First-principles data

FeNiHf2O6 (space group #146), biaxial ε_∥ = +3%, (0001) plane by GGA-PBEsol -> out-of-plane strain ε_⊥ for the (0001) orientation -2.944 %